Calculated properties

single Ru adatom on the Cu(100) surface alloy with 25 at.% Si in the outermost layer
functional: transition-state theory on RPBE with r2SCAN+rVV10's prefactor
remark: not checked against measurements; the adatom is metastable, as it's lower once it enters or rearranges the surface; functionals disagree on its spin; the added element's arrangement is assumed
single-path hopping rate in the most favorable direction at 25 °C: 7.6e-11 s⁻¹
single-path hopping rate in the most favorable direction at 100 °C: 2.8e-06 s⁻¹
single-path hopping rate in the most favorable direction at 250 °C: 0.46 s⁻¹
single-path hopping rate in the most favorable direction at 400 °C: 350 s⁻¹